Simulation summary

Ge3C (P-3m1) by PET-OMat-S (machine-learned potential) → Hill-averaged shear modulus G_H 44.35 GPa, VRH-averaged elastic modulus E 109.5 GPa, C11 114.5 GPa, C12 23.51 GPa, C13 46.25 GPa, C33 181.0 GPa
RbTl2InBr4 (P2/m) by PBEsol → Hill-averaged shear modulus G_H 6.98 GPa, VRH-averaged elastic modulus E 18.68 GPa, VRH Poisson's ratio 0.337, polycrystalline longitudinal sound velocity 2.309 km/s, isotropic aggregate V_S 1.144 km/s
HgCd2S2Te (P3m1) by Stillinger-Weber (force field) → Hill-averaged shear modulus G_H 25.58 GPa, VRH-averaged elastic modulus E 66.21 GPa, C11 86.02 GPa, C12 35.89 GPa, C13 35.14 GPa, C33 99.05 GPa
BaIn2Se4 (I422) by MACE-MPA-0 (machine-learned potential) → Hill-averaged shear modulus G_H 12.12 GPa, VRH-averaged elastic modulus E 30.68 GPa, C11 32.21 GPa, C12 13.29 GPa, C13 11.92 GPa, C33 66.42 GPa
Ga5Sb3Te3 (Pmm2) by PBEsol → Hill-averaged shear modulus G_H 20.95 GPa, VRH-averaged elastic modulus E 52.63 GPa, VRH Poisson's ratio 0.257, polycrystalline longitudinal sound velocity 3.393 km/s, isotropic aggregate V_S 1.942 km/s, Debye temperature from elastic wave velocities 207.2 K
BaScSiF (P4/nmm) by PBEsol → Hill-averaged shear modulus G_H 23.58 GPa, VRH-averaged elastic modulus E 60.09 GPa, C11 91.23 GPa, C12 24.67 GPa, C13 32.77 GPa
In2BN2P (Imm2) by PBEsol → Hill-averaged shear modulus G_H 64.64 GPa, VRH-averaged elastic modulus E 167.6 GPa, VRH Poisson's ratio 0.296, polycrystalline longitudinal sound velocity 6.167 km/s, isotropic aggregate V_S 3.318 km/s, Debye temperature from elastic wave velocities 456.4 K
BaCdCuAs2 (I-4m2) by PET-OMAD-S (machine-learned potential) → Hill-averaged shear modulus G_H 23.11 GPa, VRH-averaged elastic modulus E 60.98 GPa, C11 97.77 GPa, C12 32.58 GPa, C13 43.45 GPa, C33 72.92 GPa
BaSrSeTe (R3m) by PET-MAD-S 1.6 (machine-learned potential) → Hill-averaged shear modulus G_H 22.51 GPa, VRH-averaged elastic modulus E 56.17 GPa, C11 65.19 GPa, C12 20.06 GPa, C13 26.07 GPa, C33 59.41 GPa
AlB2P2Sb (P3m1) by SevenNet-l3i5 (machine-learned potential) → Hill-averaged shear modulus G_H 57.22 GPa, VRH-averaged elastic modulus E 140.1 GPa, C11 148.6 GPa, C12 41.59 GPa, C13 39.12 GPa, C33 240.7 GPa
AgCuHgSiTe4 (I-4) by PET-OMat-S (machine-learned potential) → Hill-averaged shear modulus G_H 16.34 GPa, VRH-averaged elastic modulus E 43.45 GPa, C11 56.95 GPa, C12 35.49 GPa, C13 36.11 GPa, C33 52.81 GPa
Mo4S2Se5Te (P3m1) by GFN1-xTB (tight binding) (remark: doubtful: it relaxed to a cell whose proportions differ from the given one's by over 8%) → Hill-averaged shear modulus G_H 21.75 GPa, VRH-averaged elastic modulus E 56.27 GPa, C11 82.00 GPa, C12 13.06 GPa, C13 32.45 GPa, C33 96.75 GPa